transition-state theory on rev-vdW-DF2//r2SCAN+rVV10 gives the reaction N-H* + SiH(NMe2)3 → N-SiH(NMe2)2* + HNMe2 (first ligand exchange) on (101) surface of α-cristobalite SiO₂ at a coverage of 4.9 NH₂ nm⁻² (1.63 nm² cell) (remark: r2SCAN+rVV10 missed its lab check on barriers; the surface is metastable, as it has a lower form) a log10 of the rate constant of crossing the barrier in s⁻¹ (from the adsorbed state, 100 °C) of -6.7, a log10 of the rate constant of crossing the barrier in s⁻¹ (from the adsorbed state, 200 °C) of -2.8, a log10 of the rate constant of crossing the barrier in s⁻¹ (from the adsorbed state, 300 °C) of -0.2 and a log10 of the rate constant of crossing the barrier in s⁻¹ (from the adsorbed state, 400 °C) of 1.5.